Computed values

Compound & Symmetry & Method & Energy of formation [eV/atom] & measured \\
\hline
CaAl2P2 & P63/mmc & r2SCAN+rVV10 & -0.9 & - \\
alpha-lanthanum metaborate & - & DFT-HSE06 & -2.9 & - \\
Al₂SiTe & C2/m, No. 12 & r2SCAN+rVV10 & -0.2 & - \\
BiSb₇Te₁₂ & C2/m, No. 12 & r2SCAN+rVV10 & -0.2 & - \\
CsO3 & P21/c & DFT-HSE06 & -0.6 & - \\
La2SiN3 & C2/m & DFT-r2SCAN & -1.3 & - \\
rhombohedral bismuth triselenide & R3̄m, No. 166 & rev-vdW-DF2 & -0.4 & formation enthalpy = -33.9 kcal/mol (298 K, free-energy function of solid estimated, Knudsen effusion) \\
MoGeSi & P3₂12, No. 153 & DFT-r2SCAN & -0.2 & - \\
ErCu2Ga2 & P4/nmm & DFT-r2SCAN & -0.5 & - \\
La2YO3 & P-3m1 & DFT-r2SCAN & -3.1 & - \\
Ca2HgO3 & R-3m & DFT-HSE06 & -2.2 & - \\
Zr₄N & Cmce, No. 64 & r2SCAN+rVV10 & -0.9 & - \\